{"formula": "Ti4Mo3", "sg": "R-3m", "xc": "SevenNet-0 (machine-learned potential)", "volume [Å³ per atom]": 16.1}
{"formula": "NiAuAl4 intermetallic", "sg": "#156", "xc": "LDA", "remark": "doubtful", "density of states within about 0.2 eV of the Fermi level [states/eV per atom]": 0.363}
{"formula": "PtNi7 intermetallic", "sg": "#187", "xc": "EAM (force field)", "bulk modulus [GPa]": 186}
{"formula": "MgAl2PbO6 (magnesium aluminum lead oxide)", "sg": "#164", "xc": "LDA", "remark": "doubtful: it includes the strain energy of another functional's geometry", "energy of formation [eV per atom]": -2.45}
{"formula": "Cu3Ga intermetallic", "sg": "#221", "xc": "HSE06", "elastic constant C44 [GPa]": 77.88, "Poisson's ratio (Hill average)": 0.366, "longitudinal speed of sound in a polycrystal [km/s]": 4.491, "transverse speed of sound in a polycrystal [km/s]": 2.066, "elastic Debye temperature [K]": 298.0}
{"formula": "CdGaSbSe", "sg": "#160", "xc": "r2SCAN", "bulk modulus [GPa]": 52}
{"formula": "TiSi3O8", "sg": "Cmmm", "xc": "HSE06", "calculated smallest direct gap [eV]": 3.624}
{"formula": "Co2InAg3Cu4 intermetallic", "sg": "#38", "xc": "HISS", "calculated band gap [eV]": 0.00}
{"formula": "Ti2CoMg intermetallic", "sg": "#216", "case": "lattice parameters set to Mn2CoMg values", "xc": "BEEF-vdW", "net moment [μB per atom]": 0.29}
{"formula": "ErSeBr", "sg": "#59", "xc": "rVV10", "remark": "not the ground state", "volume [Å³ per atom]": 30.6}
{"formula": "Ga2Al2NAs3", "sg": "#115", "xc": "PET-MAD-S 1.6 (machine-learned potential)", "volume [Å³ per atom]": 19.5}
{"formula": "Cd5HgS3Te3", "sg": "#8", "case": "+1.6% (001) biaxial strain", "xc": "Stillinger-Weber (force field)", "energy relative to the unstrained cell [meV/atom]": 3.727, "mean in-plane stress, positive in tension [GPa]": 1.276}